{"compound": "silver germanide (Ag₃Ge)", "space_group": "No. 187", "system": "(112̄0) facet, thickness t = 7.2 Å", "method": "DFT (PBE)", "workfunction [eV]": 4.02}
{"compound": "Cu-Ni compound Cu₃Ni", "space_group": "No. 221", "system": "(111) facet, thickness t = 8.2 Å", "method": "DFT (PBEsol)", "workfunction [eV]": 4.97}
{"compound": "Ge1 Mo1 Si1(010) surface", "space_group": "No. 65", "system": "thickness t = 8.1 Å", "method": "DFT (PBEsol)", "workfunction [eV]": 4.38}
{"compound": "MnP-type NiGe(010) surface", "system": "thickness t = 7.0 Å", "method": "AM05", "workfunction [eV]": 4.52}